Computed values

DFT (r2SCAN) gives Tb₃OsO₇ [Cmcm] a minimum osmium–oxygen bond distance d_min of 1.93 Å and a minimum terbium–oxygen bond distance d_min of 2.22 Å. DFT (r2SCAN) predicts that KIn(TeO₃)₂ [Pnma] (300 K) has a median mean free path Λ of thermal energy carriers of 17 nm, a median heat-carrier speed of 2.1 km s⁻¹ and a median lifetime of heat-carrying phonons of 8.3 ps.